First-principles data

(100) facet of polar orthorhombic HfO<sub>2</sub> (space group Pca21), polar axis c, bare, lowest termination found by r2SCAN+rVV10 (remark: not checked against measurements) → surface energy 1.99 J/m²
(001) surface of antipolar orthorhombic (Pbca) Hf0.5Zr0.5O2, long axis a, bare, lowest termination found by r2SCAN+rVV10 (remark: not checked against measurements) → surface energy 2.13 J/m²
the (001) surface of tetragonal (P42/nmc) ZrO2, indexed on the primitive cell, with water at a chemical potential of -1.0 eV from a free molecule's energy at 0 K, lowest termination found by r2SCAN+rVV10 (remark: this method missed its lab check) → surface energy 1.44 J/m²
(110) surface of zinc blende (F-43m) AlN, bare, lowest termination found by r2SCAN+rVV10 (remark: not checked against measurements) → surface energy 2.75 J/m²